Sr$_2$FeAuO$_6$ (space group R-3), calcium substitutional on strontium, sublattice concentration 1/6; r2SCAN meta-GGA (remark: not the ground state); energy of substitution 0.1 eV
L12 Pd3Sn (space group Pm-3m), Ti substituting for Sn, 1 in 8; SCAN (remark: doubtful: it includes the strain energy of another functional's geometry); energy of substitution -0.9 eV
moganite (SiO$_2$) (space group C2/c), ytterbium substitutional on silicon (site 2 of 2), sublattice concentration 1/12; r2SCAN+D4 (remark: doubtful: it includes the strain energy of another functional's geometry); energy of substitution 3.4 eV
Th3P4-type La$_3$Te$_4$, chlorine substitutional on tellurium, sublattice concentration 1/16; HSE06 hybrid DFT (remark: doubtful: it includes the strain energy of another functional's geometry); energy of substitution -0.3 eV
Ta$_2$NbN$_3$ (space group P-6), zirconium substitutional on tantalum (3-fold site), sublattice concentration 1/12; DFT (PBEsol); energy of substitution -0.8 eV
ordered Sc$_{0.5}$In$_{0.5}$N (space group Pm), gallium substitutional on indium (site 1 of 3), sublattice concentration 1/6; DFT (PBEsol); energy of substitution -0.4 eV
wurtzite-stannite MgCu$_2$SiS$_4$, molybdenum substitutional on magnesium, sublattice concentration 1/4; GAM; energy of substitution 4.2 eV
Sr$_2$Rh$_4$InAs$_3$ (space group C222), gold substitutional on rhodium (site 2 of 3), sublattice concentration 1/12; HSE06 hybrid DFT; energy of substitution 1.6 eV